Simulation summary

bare W(110) slab, reaction Mo(MeCp)(CO)2(NO) → Mo(MeCp)(CO)(NO)* + CO* (Mo(MeCp)(CO)2(NO) = dicarbonyl(methylcyclopentadienyl)(nitrosyl)molybdenum) at a full inhibitor layer of (dimethylamino)trimethylsilane (bound by SiMe3(NMe2) → SiC5H14N* + ½ H2; 2.0 per nm²), 1.48 nm² cell / r²SCAN+rVV10 (remark: not checked against measurements; from a constrained structure, not a true saddle; the inhibitors move aside, over an unknown barrier; the top may be a constrained point on the way into the layer) / ΔE_TS (vs. separated reactants): -0.09 eV / increase in TS energy caused by the inhibitor, relative to the uninhibited surface, each at its best site: 6.52 eV
amorphous Al2O3 with 7.2 OH per nm², reaction Mo(CO)6 → Mo(CO)5* + CO at a full inhibitor layer of (dimethylamino)dimethyl(octyl)silane (bound by SiMe2(nOct)(NMe2) + H* → SiC10H23* + C2H7N; 2.7 per nm²), less one molecule per cell,, 1.11 nm² cell / rev-vdW-DF2//r²SCAN+rVV10 (remark: not checked against measurements; an unconfirmed saddle; one patch of a glass that a learned potential made; the slab has a lower form) / ΔE_TS (vs. separated reactants): 1.34 eV / ΔE‡ (from the adsorbed state): 1.85 eV
β-phase Si₃N₄(0001) with surface group densities of 6.0 nm⁻² (NH₂) and 6.0 nm⁻² (NH), reaction N-H* + HfI4 → N-HfI3* + HI (first ligand exchange), 1.50 nm² cell / ωB97M-V//r²SCAN+rVV10 (remark: r2SCAN+rVV10 missed its lab check on barriers; a lower path may exist) / relative energy of the transition state (zero = separated reactants): -0.78 eV / E_b,rev from an intermediate state: 0.75 eV
a-HfO₂ with a surface OH coverage of 6.7 per nm², reaction [C4H11O3P]* + Ru(tmm)(CO)3 → [C4H11O3P]Ru(tmm)(CO)2* + CO (Ru(tmm)(CO)3 = tricarbonyl(trimethylenemethane)ruthenium) at a full inhibitor layer of butylphosphonic acid (bound by BuPO3H2 + OH* → PC4H10O3* + H2O; 3.3 per nm²), 1.19 nm² cell / HSE06-D3(BJ)//r²SCAN+rVV10 (remark: not checked against measurements; one patch of a glass that a learned potential made) / ΔE_TS (vs. separated reactants): 1.75 eV / ΔE‡ (from the adsorbed state): 2.37 eV / ΔE, separated reactants → adsorbed products: 1.31 eV / reaction energy from the separated reactants to the separated products: 1.44 eV
methyl-terminated amorphous SiO₂ with residual OH (2.8 Si-CH₃ and 1.4 OH per nm²), a model of SiOCH, reaction O-H* + AlCl3 → O-AlCl2* + HCl at a full inhibitor layer of (dimethylamino)trimethylsilane (bound by SiMe3(NMe2) + H* → SiC3H9* + C2H7N; 0.7 per nm²), 1.45 nm² cell / HSE06-D3(BJ)//r²SCAN+rVV10 (remark: not checked against measurements; from a constrained structure, not a true saddle; one patch of a glass that a learned potential made; the slab may have a lower form) / ΔE_TS (vs. separated reactants): 0.64 eV / ΔE‡ (from the adsorbed state): 1.89 eV / increase in TS energy caused by the inhibitor, relative to the uninhibited surface, each at its best site: 1.35 eV
bare (100) face of TiN, reaction MoCl5 → MoCl4* + Cl* at a full inhibitor layer of 1,2,4-triazole (bound by triazole → C2H2N3* + ½ H2; 5.6 per nm²), 1.78 nm² cell / optB88-vdW//r²SCAN+rVV10 (remark: not checked against measurements; its electronic state is in doubt) / ΔE_TS (vs. separated reactants): 0.43 eV / ΔE‡ (from the adsorbed state): 1.87 eV / increase in TS energy caused by the inhibitor, relative to the uninhibited surface, each at its best site: 5.50 eV / ΔE, separated reactants → adsorbed products: -1.17 eV
bare Ru(0001) slab, reaction HfCp(NMe2)3 → C11H22HfN3* + H* (by C-H scission; HfCp(NMe2)3 = (cyclopentadienyl)tris(dimethylamido)hafnium) at a full inhibitor layer of thiophene (bound by thiophene → C4H4S*; 2.5 per nm²), less one molecule per cell,, 1.57 nm² cell / rev-vdW-DF2//r²SCAN+rVV10 (remark: not checked against measurements) / ΔE_TS (vs. separated reactants): -0.57 eV / ΔE‡ (from the adsorbed state): 0.40 eV / increase in TS energy caused by the inhibitor, relative to the uninhibited surface, each at its best site: 1.77 eV / ΔE, separated reactants → adsorbed products: -0.85 eV
bare Cu(111) slab, reaction RuO4 → RuO4* (between the inhibitors) at a full inhibitor layer of benzenethiol (bound by PhSH → C6H5S* + ½ H2; 5.4 per nm²), less one molecule per cell,, 1.48 nm² cell / r²SCAN+rVV10 (remark: not checked against measurements; the inhibitors move aside, over an unknown barrier; the top may be a constrained point on the way into the layer) / ΔE_TS (vs. separated reactants): -0.26 eV
bare Mo(110), reaction MoO2Cl2 → MoO2Cl* + Cl* at a full inhibitor layer of acetic acid (bound by AcOH → C2H3O* + O* + ½ H2; 3.9 per nm²), less one molecule per cell,, 1.54 nm² cell / optB88-vdW//r²SCAN+rVV10 (remark: not checked against measurements) / ΔE_TS (vs. separated reactants): -1.97 eV / ΔE‡ (from the adsorbed state): 0.33 eV / ΔE, separated reactants → adsorbed products: -2.92 eV